{"formula": "orthorhombic B2Al3N5", "sg": "Imm2", "xc": "r2SCAN", "crystallographic density Dx [g cm⁻³]": 3.371, "mean nearest-neighbor separation [Å]": 1.688, "lattice parameter a [Å]": 2.868, "cell length b [Å]": 14.28, "lattice parameter c [Å]": 4.153, "B–neighbour distance averaged over the 4 closest atoms [Å]": 1.644}
{"formula": "orthorhombic ordered Sn0.2Ge0.8Se0.3S0.3Te0.4", "sg": "Amm2", "xc": "r2SCAN", "crystallographic density Dx [g cm⁻³]": 5.476, "mean nearest-neighbor separation [Å]": 2.632, "lattice parameter a [Å]": 5.815, "cell length b [Å]": 5.815, "lattice parameter c [Å]": 29.81, "nearest-neighbor distance averaged over Se atoms [Å]": 2.557}
{"formula": "rhombohedral Au3Na2KP2", "sg": "R-3m", "xc": "PBEsol", "crystallographic density Dx [g cm⁻³]": 6.761, "mean nearest-neighbor separation [Å]": 2.670, "lattice parameter a [Å]": 5.785, "lattice parameter c [Å]": 18.76, "P–neighbour distance averaged over the 3 closest atoms [Å]": 2.407}
{"formula": "LiNbO3-type ZnGeO3", "sg": "R3c", "xc": "PBEsol", "crystallographic density Dx [g cm⁻³]": 6.438, "mean nearest-neighbor separation [Å]": 1.905, "lattice parameter a [Å]": 5.036, "lattice parameter c [Å]": 13.11, "Ge–neighbour distance averaged over the 6 closest atoms [Å]": 1.924}